Compound	Symmetry	Case	Method	Remark	Result	measured
Ba1 F6 Os1	R-3	-	HISS	doubtful	hole eff. mass (directional harmonic avg.) 7.273 m_0	-
Al5 As5 In1 N1	Pmm2	-	r2SCAN meta-GGA	-	hole eff. mass (directional harmonic avg.) 0.320 m_0; modulus of rigidity (Hill average) 46.17 GPa; Young's modulus E in the Hill approximation 117.0 GPa; isotropic Poisson ratio (VRH) 0.267; Vickers hardness (empirical model) 6.972 GPa	-
Cl3 Cs1 I1 In2 Tl1	P1	P1 ordering, 45% unlike pairs	HISS	-	hole eff. mass (directional harmonic avg.) 1.395 m_0	-
ordered CuI0.75Cl0.25	P-43m	biaxially strained by -1% in the (001) plane	GFN1-xTB (tight binding)	-	hole eff. mass (directional harmonic avg.) 1.080 m_0; energy difference ΔE with respect to the unstrained lattice 0.834 meV per atom; mean in-plane stress (negative in compression) -0.488 GPa	-
Li2MnCl4	I-4	-	TASK	doubtful	hole eff. mass (directional harmonic avg.) 4.009 m_0	-
PdS2Br6	P-1	on the lattice of PdSe2Br6	rVV10	doubtful	hole eff. mass (directional harmonic avg.) 1.660 m_0	-
Cd1 F4 H2	C2/m	at a pressure of 5 GPa	DFT (PBEsol)	doubtful	hole eff. mass (directional harmonic avg.) 2.745 m_0	-
C18H10F3NO6S4	P-1	at 2 GPa	DFT-LDA	doubtful	hole eff. mass (directional harmonic avg.) 2.683 m_0	-
ordered Sc0.25In0.5Al0.25N	P4/mmm	-	SCAN	-	hole eff. mass (directional harmonic avg.) 0.449 m_0	-
CaAs4	P21/c	-	DFT-LDA	-	hole eff. mass (directional harmonic avg.) 0.564 m_0	-
carbon	C2/m	uniaxial strain ∥ [100]: +0.5%	mBJ	-	hole eff. mass (directional harmonic avg.) 0.543 m_0	unstrained C (diamond, Fd-3m): hole mass = 0.75 m_e (Hall effective mass)
As1 Ba1 Cu1	I4_1md	-	r2SCAN meta-GGA	doubtful: the gap is so narrow that the bands may be inverted	hole eff. mass (directional harmonic avg.) 0.373 m_0	-
Mn1 Na2 O8 P2 Sr1	P-3m1	-	HLE16	doubtful	hole eff. mass (directional harmonic avg.) 2.273 m_0	-
Bi1 Ca2 Mg2 P2 Sb1 Sr2	Cm	-	r2SCAN meta-GGA	-	hole eff. mass (directional harmonic avg.) 0.411 m_0	-
ZnPbSeTe	P3m1	-	PBEsol+D3(BJ)	-	hole eff. mass (directional harmonic avg.) 0.335 m_0	-
Be2Zn3S3Te2	R3m	+1.8% shear strain between [0001] and [1-100]	r2SCAN meta-GGA	-	hole eff. mass (directional harmonic avg.) 0.320 m_0; energy difference ΔE with respect to the unstrained lattice 0.616 meV per atom; shear stress component 0.525 GPa	-
scheelite-type lanthanum arsenate	-	-	r2SCAN meta-GGA	doubtful	hole eff. mass (directional harmonic avg.) 2.575 m_0	-
CuSnGeO5	C2/c	-	vdW-DF-cx	doubtful: the gap is so narrow that the bands may be inverted	hole eff. mass (directional harmonic avg.) 2.540 m_0	-
Al2 Ba1 Ca1 O5	Cm	-	r2SCAN meta-GGA	doubtful	hole eff. mass (directional harmonic avg.) 1.706 m_0	-
C7H10O5	P2_1	at a pressure of 6 GPa	rVV10	doubtful	hole eff. mass (directional harmonic avg.) 5.978 m_0	-
carbon dioxide	P4_2/mnm	at a pressure of 2 GPa	r2SCAN meta-GGA	doubtful	hole eff. mass (directional harmonic avg.) 2.593 m_0	-
C10H7F2N3O	P-1	at 1 GPa	r²SCAN+D3(BJ)	doubtful	hole eff. mass (directional harmonic avg.) 1.996 m_0	-
LaMoN3	P21/m	-	GAM	doubtful	hole eff. mass (directional harmonic avg.) 1.644 m_0	-
C13H12Cl2N2OZn	P-1	at 2 GPa	HSE06+D3	doubtful	hole eff. mass (directional harmonic avg.) 4.549 m_0	-
stannite Cu2CdSiTe4	I-42m	-	r2SCAN meta-GGA	-	hole eff. mass (directional harmonic avg.) 0.195 m_0; modulus of rigidity (Hill average) 24.09 GPa; Young's modulus E in the Hill approximation 63.34 GPa; elastic constant C11 80.23 GPa; elastic constant C12 48.91 GPa	-
Pt1 S8 Sn2 Zr1	P3m1	-	rev-vdW-DF2	-	hole eff. mass (directional harmonic avg.) 1.730 m_0	-
Cs2 F6 La1 Na1	I4/m	fixed Rb2NaLaF6 cell	HSE06 hybrid DFT	doubtful	hole eff. mass (directional harmonic avg.) 6.203 m_0	-
tin disulfide	Fd-3m	at a pressure of 2 GPa	DFT (PBEsol)	-	hole eff. mass (directional harmonic avg.) 0.731 m_0	-
Rb2TiClBr5	I4mm	-	vdW-DF	doubtful	hole eff. mass (directional harmonic avg.) 1.330 m_0	-
pyrite-type SnO2	Pa-3	-	revTPSS	-	hole eff. mass (directional harmonic avg.) 2.125 m_0	-
O4 Pt1 Se1	Cmcm	-	HSE06 hybrid DFT	doubtful	hole eff. mass (directional harmonic avg.) 2.985 m_0	-
Ag2 Mg1 Se4 Zr1	I-4	fixed MgAg2TiSe4 cell	r2SCAN meta-GGA	-	hole eff. mass (directional harmonic avg.) 1.056 m_0	-